ordered PbS0.5Se0.5 (space group I4_1/amd), (001)-oriented surface, 9.0 Å film by PET-OMat-S (machine-learned potential) => surface energy 0.22 J/m^2
ordered Ga0.8Al0.2P0.6Sb0.4 (space group Cm), (010)-oriented surface, 6.1 Å film by DFT (r2SCAN) => surface energy 0.75 J/m^2
YRhNiB2C (space group I-4m2), (100)-oriented surface, 7.2 Å film by DFT (r2SCAN) => surface energy 2.35 J/m^2
CoCu3Sn6 (space group P2_1/c), (001)-oriented surface, 9.1 Å film by PET-OMat-S (machine-learned potential) => surface energy 0.75 J/m^2
ScTi2N2 (space group Immm), (010)-oriented surface, 8.2 Å film by DFT (LDA) (remark: doubtful: it includes the strain energy of another functional's geometry) => surface energy 2.10 J/m^2
Sc4PtIn3 (space group P4/mmm), (110)-oriented surface, 4.6 Å film by MACE-MPA-0 (machine-learned potential) => surface energy 0.93 J/m^2
Sc5Si2Te2 (space group Cmce), (110) surface, 12.9 Å film by DFT (r2SCAN) => surface energy 1.32 J/m^2
Ti6GaC (space group R-3), (11-20) surface, 3.9 Å film by DFT (r2SCAN) => surface energy 2.10 J/m^2
WPd8 (space group I4/mmm), (100)-oriented surface, 8.2 Å film by PET-OMat-S (machine-learned potential) => surface energy 1.68 J/m^2
SrAu2SnS4 (space group I222), (010)-oriented surface, 7.6 Å film by PET-OMat-S (machine-learned potential) => surface energy 0.27 J/m^2
KBaSb (space group P6_3/mmc), (11-20)-oriented surface, 8.9 Å film by MS2 (remark: doubtful: it includes the strain energy of another functional's geometry) => surface energy 0.46 J/m^2
Sr2Ag2In (space group C2/c), (100) surface, 10.3 Å film by r²SCAN+rVV10 (remark: doubtful: it includes the strain energy of another functional's geometry) => surface energy 0.71 J/m^2
IrCu (space group P4/nmm), (001)-oriented surface, 14.0 Å film by PET-OMat-S (machine-learned potential) => surface energy 3.21 J/m^2
Sc2Se (space group Pnma), (100)-oriented surface, 7.2 Å film by HSE12 (remark: doubtful: it includes the strain energy of another functional's geometry) => surface energy 0.81 J/m^2
MnPtCuAl (space group F-43m), (110)-oriented surface, 4.2 Å film by PBEsol+SOC => surface energy 1.68 J/m^2
BaCaNi (space group P2_1/m), (010)-oriented surface, 8.3 Å film by PET-OMat-S (machine-learned potential) => surface energy 0.42 J/m^2